Simulation summary

Within r2SCAN, a neutral Ag-on-Pt antisite in Pt2AgSn4 [R-3m] (28-atom cell, from the pure elements) (remark: doubtful: it includes the strain energy of another functional's geometry) is found to have a formation energy E_f of 1.9 eV.

The point defect V_Ga⁰ (site 3 of 3) in AlGa₂N₃ [P4̄m2] (vs. pure elements, 48 atoms/cell) was studied in PBEsol, where its formation energy E_f equals 7.6 eV.

Within r²SCAN+SOC, a neutral In vacancy (site 1 of 3) in In5Al [Cmmm] (36-atom cell, Al-rich) (remark: doubtful: the cells may differ in a second way, such as a distortion that only some of them made, so their differences needn't come from the stated change) is found to have a formation energy E_f of -0.2 eV.

Within HSE06, the point defect V_Te⁰ in Y₄C₂Te [P2₁/m] (vs. pure elements, 28 atoms/cell) (remark: doubtful: it includes the strain energy of another functional's geometry) is found to have a formation energy E_f of 4.0 eV.

Within r²SCAN+SOC, the point defect V_Hf⁰ (site 2 of 3) in ordered Hf₂.₅Ti₀.₅CN₂ [P3̄m1] (vs. pure elements, 36 atoms/cell) is found to have a formation energy E_f of 2.0 eV.

The point defect V_Al⁰ (next to 10 Al and 2 Cr) in Al₈Cr [I4/mmm] (in the chromium-rich limit, using a cell of 27 atoms) was studied in HSE06 (remark: doubtful: it includes the strain energy of another functional's geometry), where its formation energy E_f equals 0.8 eV.

The point defect V_Se⁰ (6-fold site) in La₃MgBa₃Se₈ [R3̄m] (vs. pure elements, 30 atoms/cell) was studied in PBEsol, where its formation energy E_f equals 4.8 eV.

The point defect V_Ge⁰ in Si₄C₃Ge [Pmn2₁] (vs. pure elements, 32 atoms/cell) was studied in PBEsol, where its formation energy E_f equals 0.3 eV.

The point defect V_Y⁰ in Sc₂LuYO₆ [R3] (vs. pure elements, 40 atoms/cell) was studied in HSE06, where its formation energy E_f equals 14.0 eV.

Within PBEsol, the point defect Pd_Sb⁰ in Pd₃Sb₂S₂ [I2₁3] (vs. pure elements, 28 atoms/cell) (remark: doubtful: this method may have relaxed the cell to another structure than the given one) is found to have a formation energy E_f of 1.1 eV.

Within PBEsol, a neutral Mg vacancy in Ca2Mg3Zn [R-3m] (24-atom cell, from the pure elements) (remark: doubtful) is found to have a formation energy E_f of 1.0 eV.

Within r2SCAN, the point defect V_F⁰ in RbCl₂F [P4/mmm] (vs. pure elements, 32 atoms/cell) is found to have a formation energy E_f of 2.4 eV.

The point defect Si_Ge⁰ (6-fold site) in HfGe₃Si₂N₈ [C2/m] (vs. pure elements, 28 atoms/cell) was studied in r2SCAN, where its formation energy E_f equals -2.4 eV.

A neutral Ti vacancy (site 2 of 2) in TiMoSiC3 [P3m1] (48-atom cell, from the pure elements) was studied in PET-OMAD-S (machine-learned potential), where its formation energy E_f equals 5.3 eV.

Within LDA, a neutral I vacancy (site 1 of 3) in La6Ge3I5 [P-1] (28-atom cell, from the pure elements) (remark: doubtful: it includes the strain energy of another functional's geometry) is found to have a formation energy E_f of 3.9 eV.

Within OFR2, a neutral W vacancy in Be12W [I4/mmm] (52-atom cell, Be-rich) (remark: doubtful: it includes the strain energy of another functional's geometry) is found to have a formation energy E_f of 1.6 eV.